formula & space group & theory & atomic volume [Å³/atom] \\
\hline
Cd$_{2}$ZnC$_{10}$N$_{4}$O$_{8}$H$_{14}$Cl$_{4}$ & P$\bar{1}$, #2 & PBEsol+U & 12.0 \\